| crystal | space group | theory | result |
|---|---|---|---|
| Ca-Cu-In compound CaCu₂In | Fm3̄m, #225 | DFT (PBEsol) | N(E) within ~0.2 eV of EF 0.465 states/eV per atom; Fermi velocity averaged over the Fermi surface 7.251 10⁵ m/s; polycrystalline shear modulus in the Voigt-Reuss-Hill approximation 23.01 GPa; VRH Young's modulus 62.34 GPa; C11 102.3 GPa; C12 56.10 GPa |
| Sn2O3 | P21/c | TASK | calculated direct band gap 2.339 eV |